Calculated properties

## CuAg3Zn2Sn2S8 (P1)
revM06 results
remark: doubtful: it includes the strain energy of another functional's geometry
Cu2ZnSnS4–Ag2ZnSnS4 mixing energy (Pmc21 endmembers as reference): 6.155 meV atom⁻¹

## CuAgZnSnS4 (P21)
PET-OMat-S (machine-learned potential) results
Cu2ZnSnS4–Ag2ZnSnS4 mixing energy (Pmc21 endmembers as reference): 2.175 meV atom⁻¹